Simulation summary

Within r2SCAN+rVV10, the band of the O-C stretch of CH2 bonded to C and O (mixed with the bend of OH bonded to Si; the higher in wavenumber of 2 such; one mode per cell) at the reacting site after the step O-HfCl3* + glycol → O-HfCl2(OCH2CH2OH)* + HCl (earlier: HfCl4 binds at O-H and loses Cl as HCl) on hydroxylated (101) face of α-cristobalite SiO2 with 4.9 OH nm⁻² present as single silanols (cell area 1.6 nm²) (remark: such values missed their lab check in r2SCAN+rVV10; the product may have lower forms) is found to have a harmonic vibrational wavenumber ν̃ of 1092 cm⁻¹.